When Cu1 Hf1 Pd1 Ru1 in P4/mmm, No. 123 (superlattice with a 1 + 1 repeat) is calculated with r2SCAN, the DOS near E_F (about ±0.4 eV) is 0.565 states/eV per atom. We ran PBEsol on ordered Cd0.5Hg0.5Se in P-4m2, No. 115 (superlattice with a 2 + 2 repeat) and found that its compression modulus is 52 GPa.